Calculated properties

WRuIr2 [Ama2] | SevenNet-l3i5 (machine-learned potential) | E_form: -0.3 eV atom⁻¹
half-Heusler ZrIrSb | DFT (r2SCAN) | reciprocal of the direction-averaged inverse hole effective mass: 0.338 m_0
MgScTi [#156] | revTPSS | E_form: 0.1 eV atom⁻¹
TiMoPtNi [#47], on the lattice of VMoPtNi | WC | D(E) averaged from about 0.2 eV below to about 0.2 eV above EF: 0.741 states/eV per atom | mean Fermi velocity ⟨vF⟩: 4.022 10⁵ m/s | largest local magnetic moment (spin contribution): 0.000 μ_B
KRhSe₂ [#160], +3% biaxial strain in the (0001) plane, other dimensions held | HSE12 (remark: without LO-TO splitting) | highest phonon wavenumber at q = 0 (without LO–TO splitting): 247 cm-1
NiAs-type IrSn [#194], +1.5% biaxial strain in the (11-20) plane, other dimensions held | hybrid DFT (HSE06) | D(E) averaged from about 0.2 eV below to about 0.2 eV above EF: 0.294 states/eV per atom | mean Fermi velocity ⟨vF⟩: 10.35 10⁵ m/s | strain energy Es: 10.45 meV atom⁻¹ | mean in-plane stress σ∥ (positive = tensile): 5.634 GPa
ZrS₃ [#11], +0.75% uniaxial strain along [100] | MACE-MPA-0+D3(BJ) (machine-learned potential) | cell volume per atom: 21 A^3/atom
FeIr2Mg3 [P4/mmm] | BEEF-vdW (remark: not the ground state) | lowest optical phonon frequency at Γ (imaginary shown as negative): 78.00 cm-1
HfCr₂SiC₄ [#156] | hybrid DFT (HSE06) | bulk elastic modulus: 204 GPa
CuIr3 [Cmmm] | PET-OMat-S (machine-learned potential) | lowest optical phonon frequency at Γ (imaginary shown as negative): 58.09 cm-1
CsRbMg2P2 [P4mm] | DD-r²SCANH | calculated band-gap energy: 2.7 eV
ZrTi₅Ga₂N₂ [#38] | DFT-PBEsol | lowest optical phonon frequency at Γ (imaginary shown as negative): 134.6 cm-1
LaN [#216] | r²SCANh | calculated band-gap energy: 2.2 eV
Li₂HfCl₆ [#148], -2% uniaxial strain along [11-20] | r²SCAN+rVV10 | cell volume per atom: 22 A^3/atom
LaPd₂GeSi [#107] | DFT (r2SCAN) | lowest optical phonon frequency at Γ (imaginary shown as negative): 76.58 cm-1
FrOsF₆ [#166], +2% biaxial strain in the (10-10) plane | MN15-L | largest local magnetic moment (spin contribution): 2.511 μ_B
kesterite BeCu₂SnSe₄ | DFT-PBEsol | bulk elastic modulus: 70 GPa
InGa₃AsSb₃ [#160] | hybrid DFT (HSE06) | elastic tensor component C33: 112.1 GPa | elastic tensor component C44: 28.47 GPa | Hill-averaged Poisson ratio: 0.256 | calculated Vickers hardness (empirical relation): 4.649 GPa | polycrystalline P-wave velocity: 4.138 km/s | aggregate shear-wave velocity VS: 2.370 km/s
Sr₂Ir₂AlSi [#99] | DFT (LDA) | cell volume per atom: 22 A^3/atom
ZrV₄W [#216] | r²SCAN+rVV10 | cell volume per atom: 15 A^3/atom
ZrS [#129], +1.6% biaxial strain in the (110) plane | rev-vdW-DF2 (remark: doubtful) | mean Fermi velocity ⟨vF⟩: 4.585 10⁵ m/s
Nb₅Cu [#65] | DFT-PBEsol (remark: without LO-TO splitting) | highest phonon wavenumber at q = 0 (without LO–TO splitting): 242 cm-1
ordered Sr₀.₈Ba₀.₂O [#139] | rSCAN (remark: doubtful: it includes the strain energy of another functional's geometry) | E_form: -2.9 eV atom⁻¹
Cs₄TlI₄Cl [#79], +0.8% uniaxial strain along [100] | DFT (LDA) | strain energy Es: 0.183 meV atom⁻¹ | uniaxial stress σ (positive in tension): 0.154 GPa
Y₄C₃ [#220] | DFT (r2SCAN) | calculated band-gap energy: 0.8 eV
Co₂Zn₂Ge [#164], -0.8% uniaxial strain along [11-20] | DFT-PBEsol | lowest optical phonon frequency at Γ (imaginary shown as negative): 119.2 cm-1
pseudocubic Si₃P₄ [#215] | DFT-PBEsol | cell volume per atom: 18 A^3/atom
Ti₃AsN [#194] | SCAN+rVV10 | E_form: -1.0 eV atom⁻¹
LaBiAl₂O₆ [#44], -1.5% uniaxial strain along [100] | hybrid DFT (HSE06) | lowest optical phonon frequency at Γ (imaginary shown as negative): 55.97 cm-1
Y₂Pd₄AlGa₃ [#38] | optB86b-vdW | calculated band-gap energy: 0.0 eV
Li2PbSSe2 [Cmc21] | HLE16 (remark: doubtful) | reciprocal of the direction-averaged inverse hole effective mass: 1.493 m_0
Sc₄Mn₅RuSn₂ [#12] | DFT (r2SCAN) | E_form: -0.2 eV atom⁻¹